Calculated properties

Calculations on Nb₂C (space group P3̄m1) (external pressure of 12 GPa) with LAK yield a DOS near EF (about ±0.2 eV) of 0.284 states/eV per atom and a Fermi-surface average of vF of 3.705 10⁵ m/s.
Calculations on V6SnSb (space group Pm-3) with PET-OMat-S (machine-learned potential) yield a formation energy per atom of -0.14 eV per atom.